Calculated properties

Ir1 Ru1 Sr4 in P4/mmm by r²SCAN (remark: doubtful: the cell and its end members may not have kept one structure) => energy relative to the composition-weighted average of Sr2Ir and Sr2Ru in their Fm-3m forms -3.741 meV/atom